First-principles data

A sheet of Ga2TeSe [P63mc] (1 layer) was studied in rev-vdW-DF2 (remark: doubtful), where its E_vac − E_VBM equals 5.64 eV.
Within LDA, a (001)-oriented surface of rutile VO₂ (t_film = 5.6 Å) is found to have a net magnetization of 0.33 μB per atom.
Within HISS, V₂Al₃ [P4/m] is found to have a calculated electronic band gap of 0.00 eV.
Sr2PtAl [R3m] was studied in MACE-MPA-0 (machine-learned potential) (remark: without LO-TO splitting), where its highest Γ-point phonon frequency equals 272 cm⁻¹.
Within r2SCAN+rVV10, CoAgCu₄ [P4mm] is found to have an average DOS within approximately ±0.2 eV of the Fermi level of 0.422 states/eV per atom, a spin polarization near EF of -34.28 % and a max. atomic spin moment ms of 1.925 Bohr magnetons.
Within r2SCAN+SOC, Se(S) in Y₈BTe₄S₃ [R3̄m] (1/6 substitution) (remark: doubtful: it includes the strain energy of another functional's geometry) is found to have a ΔE_sub of 0.53 eV.
Within MACE-MPA-0 (machine-learned potential), V₃TeSe₅ [Cm] (remark: doubtful: it includes the strain energy of another functional's geometry) is found to have an enthalpy of mixing ΔH_mix from the C2/m end members VTe₂ and VSe₂ of -14.23 meV per atom.
Neutral Vac(Pd) in Ba₄PdSeI₂ [P2/m] (pure-element reservoirs, 32-atom supercell) was studied in PBEsol, where its defect formation energy equals 1.15 eV.
The (001) surface of NiSbS [P213] (11.7 Å film) was studied in LDA (remark: doubtful: it includes the strain energy of another functional's geometry), where its surface energy per unit area equals 0.79 J m-2.
A (110)-oriented surface of BaMgGe [P2₁3] (t_film = 5.1 Å) was studied in r2SCAN, where its E_vac − E_VBM equals 2.49 eV.
A (110)-oriented surface of ScRuIn [I4mm] (t_film = 11.8 Å) was studied in PBEsol, where its calculated electronic band gap equals 0.00 eV.
A (010)-oriented surface of Cs₂TlSb [P2₁/m] (t_film = 4.7 Å) was studied in HSE06, where its electron affinity χ equals 1.43 eV.
Ta(Hf) (14-fold site) in Hf₄O [C2/c] (1/24 substitution) was studied in r2SCAN, where its average DOS within approximately ±0.4 eV of the Fermi level equals 0.536 states/eV per atom.
Within MACE-MPA-0 (machine-learned potential), Ca₄AgCuN₂ [Amm2] is found to have a formation enthalpy of -0.58 eV per atom.
A (110)-oriented surface of Mg₃Sc₄Cu [P4/mmm] (t_film = 9.2 Å) was studied in PBEsol (remark: doubtful), where its average DOS within approximately ±0.2 eV of the Fermi level equals 1.339 states/eV per atom.
Within r2SCAN+rVV10, Ga substituting for Cd in CdCr2SnO6 [R3] (1 in 4) is found to have a total magnetic moment per cell of 24.93 Bohr magnetons and a max. atomic spin moment ms of 3.024 Bohr magnetons.
Zr₂VAuN [P4/mmm] was studied in PBEsol+DMFT, where its maximum dynamically screened moment of a d shell in the paramagnetic state equals 0.740 Bohr magnetons and its largest instantaneous d-shell magnetic moment equals 1.961 Bohr magnetons.
Within PBEsol, Cr(Nb) in TaNbC₂ [P6̄m2] (1/8 substitution) is found to have an average DOS within approximately ±0.4 eV of the Fermi level of 0.442 states/eV per atom, a spin polarization near EF of 2.22 % and a max. atomic spin moment ms of 0.308 Bohr magnetons.
Within HSE06, neutral Vac(Li) in CsLi₂Sb [Pmmn] (32-site supercell) is found to have a calculated largest gap near EF of 1.325 eV and a calculated E_gap (HOMO-LUMO) of 0.000 eV.
Within r2SCAN+D3(BJ), a sheet of Sb2AsS2 [C2/m] (1 layer) is found to have an electron affinity χ of 3.43 eV.
TiAu₂ [I4/mmm] was studied in PBEsol+DMFT, where its maximum dynamically screened moment of a d shell in the paramagnetic state equals 0.388 Bohr magnetons and its largest instantaneous d-shell magnetic moment equals 1.680 Bohr magnetons.
Within OFR2, neutral Vac(Al) (next to 2 Al, 2 As and 4 P) in Al₂PAs [C2/m] (pure-element reservoirs, 32-atom supercell) (remark: doubtful: it includes the strain energy of another functional's geometry) is found to have a defect formation energy of 1.68 eV.
Within r2SCAN, ScFe₃ [R3̄m] is found to have a unit-cell parameter a of 4.976 angstrom and a cell length c of 23.89 angstrom.
Within HSE06, a neutral At-on-Sr antisite in Sr2PAt [R-3m] (28-atom cell) is found to have a total magnetic moment per cell of 1 Bohr magnetons and a max. atomic spin moment ms of 0.209 Bohr magnetons.
Within PBEsol, TiCoRhAl [I4̄m2] is found to have a polycrystalline longitudinal elastic wave velocity vl of 6.217 km s⁻¹, a polycrystalline transverse sound velocity of 3.074 km s⁻¹ and a Debye temperature from elastic constants of 437.0 K.
Within PBEsol, MgCuP [P6₃mc] is found to have an elastic tensor component C13 of 59.20 GPa, an elastic tensor component C33 of 113.8 GPa, an elastic tensor component C44 of 51.03 GPa, a Poisson's ratio (Voigt–Reuss–Hill average) of 0.303, a polycrystalline longitudinal elastic wave velocity vl of 5.880 km s⁻¹ and a polycrystalline transverse sound velocity of 3.128 km s⁻¹.
Ga(Pt) (site 3 of 5) in RuPt₁₂Pd₃ [P4/mmm] (1/24 substitution) was studied in AM05 (remark: doubtful: it includes the strain energy of another functional's geometry), where its ΔE_sub equals -1.70 eV.
Within WC, Li(Pd) in Y₃Pd₂Zn [P4/mmm] (1/8 substitution) is found to have an average DOS within approximately ±0.4 eV of the Fermi level of 0.717 states/eV per atom.
NaLiTiTeO₆ [R3] was studied in LDA (remark: doubtful: it includes the strain energy of another functional's geometry), where its formation enthalpy equals -2.29 eV per atom.
Within LDA, HfAuCuZn [F4̄3m] is found to have an average DOS within approximately ±0.2 eV of the Fermi level of 0.357 states/eV per atom and a ⟨vF⟩ of 5.934 10⁵ m/s.
Within r2SCAN+SOC, a (112̄0)-oriented surface of Hf₄C₂AsS [P6̄m2] (t_film = 8.4 Å) (remark: doubtful: it includes the strain energy of another functional's geometry) is found to have a surface energy per unit area of 2.32 J m-2.
P(Se) (site 3 of 3) in Cd₂Hg₃Se₃Te₂ [Cm] (1/9 substitution) was studied in SevenNet-0 (machine-learned potential), where its ΔE_sub equals 0.88 eV.